DFT-r2SCAN gives BaNa4O3 (Cc, no. 9) an effective mass m_n* for electrons 2° away from the c axis of 0.38 m₀, an electron m* (∥ b) of 0.42 m₀ and an electron effective mass m* along a direction tilted 2° from the reciprocal axis a* of 0.45 m₀.
r²SCAN+rVV10 gives C12H18N4O2 (C2/c) an effective mass m_n* for electrons 4° away from the c axis of 2.6 m₀, an electron m* (∥ b) of 4.8 m₀ and an electron effective mass m* along a direction tilted 4° from the reciprocal axis a* of 7.2 m₀.
r²SCAN+rVV10 predicts that Br8OOs2 (C2/m, no. 12) has an effective mass m_n* for electrons 12° away from the a axis of 2.3 m₀, an electron m* (∥ b) of 2.7 m₀ and an electron effective mass along a direction 12° from the reciprocal axis c* of 7.0 m₀.
r²SCAN+rVV10 gives C6H6S5 (P21/c, no. 14) an electron m* (∥ b) of 1.5 m₀, a m_e* (15° from [101]) of 3.2 m₀ and an effective mass m_n* for electrons 28° away from the a axis of 21 m₀.
r²SCAN+rVV10 gives Br6CdSr2 (P-3, no. 147) an effective mass of conduction electrons within the a–b plane of 0.39 m₀ and an effective mass of electrons along the crystallographic c axis of 0.61 m₀.
r²SCAN+rVV10 gives BBr4K (Pmn21, no. 31) an electron m* (∥ b) of 0.62 m₀, a m_e* along a of 2.1 m₀ and an effective mass of electrons along the crystallographic c axis of 7.7 m₀.
r²SCAN+U predicts that Fr2KMn2F7 (I4/mmm) has an effective mass of conduction electrons within the a–b plane of 0.41 m₀ and an effective mass of electrons along the crystallographic c axis of 0.49 m₀.
r²SCAN+rVV10 gives Cl6Hg2Mg (P-1, no. 2) a m_e* (31° from [1−11]) of 0.40 m₀, a m_e* (5° from [011]) of 0.58 m₀ and a m_e* (35° from [11−1]) of 0.62 m₀.